First-principles data

| Compound | Case | Theory | Remark | Thermodynamically stable charge state for all Fermi levels in the gap of amorphous In2O3 [e] |
|---|---|---|---|---|
| H interstitial near the amorphous HfO2/amorphous In2O3 interface | 0.9 Å from interface 2 in a-HfO2, bonded to 1 O for q = +1 and to 2 In for q = -1 | HSE06 | one site in one model; shallow levels aren't counted | 1 |